First-principles data

According to r2SCAN+U+rVV10, Tl3Mn2PdCl9 [P-3m1] has a mean atoms-in-molecules (AIM) charge on Tl of 0.81 e, a mean atoms-in-molecules (AIM) charge on Mn of 1.47 e, a mean atoms-in-molecules (AIM) charge on Pd of 0.85 e and a mean atoms-in-molecules (AIM) charge on Cl of -0.69 e.
According to r2SCAN meta-GGA, Ni9In2Sb [P4/mmm] has a mean atoms-in-molecules (AIM) charge on Ni of -0.16 e, a mean atoms-in-molecules (AIM) charge on In of 0.54 e and a mean atoms-in-molecules (AIM) charge on Sb of 0.35 e.
At the r2SCAN+rVV10 level, KSn2I5 [I4/mcm] shows a mean atoms-in-molecules (AIM) charge on K of 0.85 e, a mean atoms-in-molecules (AIM) charge on Sn of 0.99 e and a mean atoms-in-molecules (AIM) charge on I of -0.57 e.
According to r2SCAN+rVV10, OsBr2Cl8 [C2/m, No. 12] has a mean atoms-in-molecules (AIM) charge on Os of 1.71 e, a mean atoms-in-molecules (AIM) charge on Br of 0.31 e and a mean atoms-in-molecules (AIM) charge on Cl of -0.29 e.